{"compound": "single Cu adatom at an A step (with a square microfacet) of Rh(111)", "method": "transition-state theory on RPBE with PBEsol's prefactor", "remark": "the same calculation in r2SCAN+rVV10 missed its lab check on barriers; the prefactor is assumed, and may be tenfold off", "rate per path of descending the step by exchange (25 °C) [s⁻¹]": 0.11, "rate per path of descending the step by exchange (100 °C) [s⁻¹]": 49, "rate per path of descending the step by exchange (250 °C) [s⁻¹]": 54000, "rate per path of descending the step by exchange (400 °C) [s⁻¹]": 2.6e+06}